Computed values

compound  case  method  remark  result
OH-terminated m-ZrO<sub>2</sub>(-111) (4.5 bridging OH nm⁻²)  C atom (bonded to 2 H, C and Si) of intact adsorbed Si(nPr)Cl3, surface coverage 0.75 nm⁻²  PBEsol ΔSCF on r2SCAN+rVV10 geometries  not checked against measurements; partly dissociated, with a bond stretched by over 18%; at best metastable, as a reacted form is lower; a bond of the surface opens  core-level C 1s binding-energy shift (relative to C bonded to 2 H, C and Si in gaseous Si(nPr)Cl3) -2.31 eV
gaseous TeCl(NH2)  name: amidochlorotellurium  G0W0@ωB97X-D3(BJ)//ωB97X-D3(BJ)  not checked against measurements  BE of occupied level 2 (levels counted from the highest, degeneracies grouped) 10.7 eV; BE of occupied level 3 (levels counted from the highest, degeneracies grouped) 11.5 eV; BE of occupied level 4 (levels counted from the highest, degeneracies grouped) 12.0 eV; BE of occupied level 5 (levels counted from the highest, degeneracies grouped) 12.7 eV; BE of occupied level 6 (levels counted from the highest, degeneracies grouped) 14.5 eV; BE of occupied level 7 (levels counted from the highest, degeneracies grouped) 17.4 eV